Calculated properties

[PBEsol0] hawleyite (CdS), under biaxial strain of +1.5% in the (111) plane: theoretical direct band gap = 2.565 eV; vs observed: unstrained CdS (sphalerite, F-43m): band gap 2.42 eV (298 K)
[HSE06@PBE] Ga5AlP5As in Cm, no. 8, under 1.5 GPa pressure: theoretical direct band gap = 1.618 eV